[r2SCAN+rVV10] Fm-3m ZrN(100) on P63mc CdSe(11-20) (remark: this method failed a lab check: work of separation): work of separation = 0.90 J/m^2
[r2SCAN+rVV10 with HSE06 band edges] hexagonal niobium nitride (10-10) contact to hexagonal sodium antimonide (0001) (remark: this method failed a lab check: a barrier's change between two metals on one substrate): Schottky barrier height for electrons = 0.89 eV, Schottky barrier height for holes = 0.00 eV
[r2SCAN+rVV10] trigonal Sb2Te (0001)/hexagonal zinc sulfide (0001)A [4H polytype] (remark: this method failed a lab check: work of separation): work of separation = 0.51 J/m^2
[HSE06 + SOC] interface of CdSeTe (12.5% Te) with MgSeTe (68.75% Te), pseudomorphic on CdSe0.625Te0.375(110): barrier height for electrons going from CdSe0.875Te0.125 to MgSe0.3125Te0.6875 = 1.443 eV, barrier height for holes going from CdSe0.875Te0.125 to MgSe0.3125Te0.6875 = 0.221 eV, theoretical band gap E_g of CdSe0.875Te0.125 = 1.136 eV, theoretical band gap E_g of MgSe0.3125Te0.6875 = 2.800 eV
[r2SCAN+rVV10] chromium (110) bonded to fluorite-type cadmium fluoride (111): interfacial spacing d = 1.44 Å
[r2SCAN] ZrOs/zinc oxide (10-10): γ_int = -1.12 J/m^2
[r2SCAN+rVV10] bcc tungsten (111)/trigonal MgAl2C2 (0001) (remark: this method failed a lab check: work of separation): work of separation = 2.69 J/m^2
[r2SCAN+rVV10 with HSE06 band edges] triclinic HZO (001) [baddeleyite (001)]/cubic zinc sulfide (100) interface: barrier height for holes going from HfZrO4 to ZnS = -2.21 eV, barrier height for electrons going from ZnS to HfZrO4 = -0.25 eV
[r2SCAN with HSE06 band edges] niobium digermanide/α-Ga2O3 (0001) (remark: this method failed its lab check): Schottky barrier height for electrons = 1.06 eV, Schottky barrier height for holes = 3.56 eV
[r2SCAN with HSE06 band edges] Ti3Pt/cadmium sulfide (000-1) (remark: this method failed its lab check): Schottky barrier height for electrons = 1.12 eV, Schottky barrier height for holes = 1.05 eV
[r2SCAN+rVV10 with dielectric-dependent hybrid r2SCAN band edges] F-43m ZnTe(110) on P-4m2 AlInAs2(100) [zincblende (110)], fit 3 (remark: this method missed its lab check): barrier height for holes going from ZnTe to AlInAs2 = -0.11 eV, barrier height for electrons going from AlInAs2 to ZnTe = 0.60 eV
[r2SCAN+rVV10] trigonal tin diselenide (0001)/rhombohedral bismuth selenide (0001): work of separation = 0.24 J/m^2, shortest distance across the interface = 3.42 Å, interfacial dipole shift = -0.02 eV